ωB97M-V//ωB97X-D3(BJ) run on gas-phase electron-impact dissociative ionization LuO + e⁻ → Lu⁺ + O + 2e⁻ (remark: not checked against measurements) finished: 0 K thermochemical threshold energy = 11.77 eV
ωB97M-V//ωB97X-D3(BJ) run on gas-phase ligand-exchange reaction ScBr3 + Al(CH3)3 → Sc(CH3)Br2 + Al(CH3)2Br (remark: not checked against measurements) finished: heat of reaction ΔH at 298 K = 40.8 kJ mol⁻¹, ΔG of reaction at 100 °C and 1 bar = 30.5 kJ mol⁻¹, ΔG of reaction at 200 °C and 1 bar = 27.4 kJ mol⁻¹, ΔG of reaction at 300 °C and 1 bar = 24.3 kJ mol⁻¹, ΔG of reaction at 400 °C and 1 bar = 21.2 kJ mol⁻¹
HSE06 ΔSCF on r²SCAN+rVV10 geometries run on pristine am-InGaZnO4 surface, surface Zn atom (bonded to 3 O, and to S of the adsorbate; 1.5 Å below the adsorbate-free surface's top heavy atom; one of 2 alike) beside reacted EtSH (split into C2H5S (on Zn) and H (on O)), areal coverage of 0.86 per square nanometer (remark: its lab check passed, but had no case like this; one small patch, and a learned potential made the glass; its calibration, in a metal, may not carry over; other products may be lower) finished: zinc 2p3/2 ionisation energy referred to the adsorbate-free surface's vacuum level after calibration against a single measured line = 1027.40 eV
PBEsol on HSE06 geometries run on β-Si3N4 [P63/m], Ge at the N position (Ge_N), charge -2, spin 1/2, on the N site with 3 Si at a mean 1.74 Å, about Cs symmetry, nucleus: Si with 3 N at 1.77 to 1.83 Å and 1 Ge at 2.19 Å, with the most spin (remark: this charge is never the stable one; the isotropic part lacks core polarization) finished: Fermi-contact hyperfine coupling a for silicon-29 = -355 MHz, ²⁹Si anisotropic hyperfine parameter b (with A∥ = a + 2b) = -25.9 MHz
HSE06 (partly with r²SCAN force constants) + T-matrix and Boltzmann transport run on wurtzite GaN [P63mc], Mo on Ga's site, charge +1, 2 unpaired electrons, no free-carrier scattering, 1e20 defects/cm³, averaged over directions (remark: the same calculation in r2SCAN missed its lab check on dopants that give free carriers; the defect's scattering is probably a little low; leaves out scattering by the defect's spin or reorientation; from a small supercell, whose images affect the defect strongly) finished: lattice thermal conductivity at room temperature with defect scattering from force-constant changes only = 164 W/m-K
RPBE on rescaled PBEsol geometries run on Al1 Co1 [Pm-3m], unsupported (110) film with a thickness of 0.2 nm, made, 1 ML, T = 300 K, I ∥ [001] (remark: not checked against measurements) finished: ballistic conductance per unit width at E − E_F = -0.2 eV = 3.27 G₀/nm, ballistic conductance per unit width at E − E_F = -0.1 eV = 2.58 G₀/nm, ballistic conductance per unit width at E − E_F = +0.1 eV = 2.43 G₀/nm, ballistic conductance per unit width at E − E_F = +0.2 eV = 2.72 G₀/nm
DD-PBE0 on r²SCAN geometries run on Mg interstitial in a-SiBCN with 8% H, total charge 0, sample mean over the set of cells (remark: not checked against measurements; the glass is a bond-switching model; the guest binds to a flaw of the glass in some cells) finished: migration barrier over 10 Å from the lowest-energy site = 3.19 eV
r²SCAN + T-matrix and Boltzmann transport run on Mg1 O1 [Fm-3m], Ca at the Mg position (Ca_Mg), defect conc. 1E20/cm³, charge 0 (remark: this method missed its lab check) finished: mean inverse phonon lifetime at 2 THz from defect-induced force-constant changes alone = 0.11 ns⁻¹, mean inverse phonon lifetime at 3 THz from defect-induced force-constant changes alone = 0.55 ns⁻¹, mean inverse phonon lifetime at 4 THz from defect-induced force-constant changes alone = 1.8 ns⁻¹, mean inverse phonon lifetime at 6 THz from defect-induced force-constant changes alone = 9.6 ns⁻¹, mean inverse phonon lifetime at 8 THz from defect-induced force-constant changes alone = 42 ns⁻¹, mean inverse phonon lifetime at 12 THz from defect-induced force-constant changes alone = 130 ns⁻¹
HSE run on 4H-SiC, pair made of F at the C position and a Si-site vacancy (F_C–V_Si), 4H phase, S = 1/2 center at the C h site and Si k site, net charge 0 e, local symmetry close to C1 finished: total spin population on the C atoms = 0.96 electrons, total spin population on the F atoms = 0.00 electrons, total spin population on the Si atoms = 0.03 electrons
ωB97M-V/C-PCM//B3LYP-D4 run on aqueous cleavage of the Si-O bond of SiH2(SiH3)-OH (a cluster model of silicon) by HF with H3O⁺, associative mechanism, 3 additional explicit waters, preformed etchant complex at 1 mol/L (remark: this method missed its lab check) finished: Gibbs free energy barrier at 25 °C (largest rise from the reactants or any preceding minimum) = 51.1 kJ mol⁻¹, log10 of the Eyring rate constant per bond (s⁻¹) at 25 °C and 1 M preassociated etchant = 3.8
r²SCAN run on 4H polytype of SiC (P6₃mc) with nitrogen substituted for 2.78% of its silicon atoms (1.3×10²¹ dopants per cm³), periodic array of neutral dopants, site beside 4 C (quasi-cubic), at the undoped r2SCAN lattice, second-lowest competing form, moved to the site beside 4 C (hexagonal), site symmetry 3m (remark: not checked against measurements) finished: energy relative to the preferred form with site symmetry m = 0.16 eV, average N nearest-neighbor distance = 1.816 Å, minimum nearest-neighbour distance of N = 1.618 Å, longest bond length around N = 2.411 Å, displacement of the N atom from its ideal lattice site = 0.33 Å, net magnetic moment per dopant = 1 μB
r²SCAN on HSE06 geometries run on Si-I, Os interstitial (Os_i), charge 0, spin 1, about Td symmetry, nucleus: Si with 4 Si at 2.35 to 2.39 Å and 1 Os at 2.71 Å, 2.71 Å from the atom with the most spin, mean of 6 alike (remark: rough, as it's sensitive to the k-mesh; the isotropic part lacks core polarization) finished: Fermi-contact hyperfine coupling a for silicon-29 = 8.10 MHz, ²⁹Si anisotropic hyperfine parameter b (with A∥ = a + 2b) = 0.66 MHz
rev-vdW-DF2 on r²SCAN+rVV10 geometries run on one Au atom on free-standing graphene with a single C vacancy, at 4% biaxial tension (remark: not checked against measurements; leaving the opening costs more) finished: through-sheet diffusion barrier from where the atom lands = 1.35 eV
r²SCAN run on amorphous phase of In-Ga-Zn-O with 1:1:2 cation stoichiometry, O atom (bonded to 2 Ga and 2 Zn; to 2 Ga and 1 Zn without the defect; 3.51 Å from the defect) at an O vacancy (charge +2; the missing O was bonded to 1 In and 2 Ga; nearest metals In at 2.2 Å, Ga at 3.0 Å, Ga at 3.0 Å, Zn at 3.1 Å and Ga at 3.4 Å) (remark: not checked against measurements; a learned potential made the glass; without the cell's charged background, about 0.2 eV higher per unit of positive charge; with the core hole its sign may differ) finished: O 1s BE shift (initial state only) vs. mean O BE of the defect-free film = 0.07 eV, defect-induced initial-state shift in the O 1s binding energy of the same atom = 0.10 eV
PBE0-D3(BJ)//ωB97X-D3(BJ) run on the gas-phase dissociation Mo(EtCp)H2 → MoH2 + EtCp (remark: not checked against measurements) finished: ΔE_diss(0 K) = 3.36 eV
transition-state theory on optB88-vdW//r²SCAN+rVV10 run on amorphous Al2O3 surface bearing 7.2 OH groups per nm², MoO2Cl2 adsorbed on a full inhibitor layer of methanesulfonic acid (bound by MeSO3H + OH* → CH3SO3* + H2O; 3.6 per nm²), 1.11 nm² slab cell, gas phase at 10 Pa (remark: not checked against measurements; one patch of a glass that a learned potential made; the slab has a lower form; with estimated vibrations) finished: log₁₀ of the equilibrium fractional surface coverage of the undissociated molecule at 400 °C, reactions excluded = -7.3